Calculated properties

| Compound | Symmetry | Functional | Density [g cm⁻³] | Energy above the convex hull of competing phases [meV atom⁻¹] | Atomisation energy per atom [eV per atom] |
|---|---|---|---|---|---|
| monoclinic Bi1 P2 Se6 Tl1 | P2_1, monoclinic | DFT-r2SCAN | 5.63 | -16 | 2.94 |